Calculated properties

* adsorbed Al(CH3) on RhAl(110) (mixed Al/Rh termination, Al precoverage 9.9 nm⁻²), 1.01 nm² of surface per periodic cell: rev-vdW-DF2 d_min(Al–Rh), adsorbate Al to surface Rh 2.47 Å, minimum Al-Al bond length between adsorbate and surface 2.70 Å, adsorbate Al–C bond length 1.99 Å, d_max(C-H) within the adsorbate 1.11 Å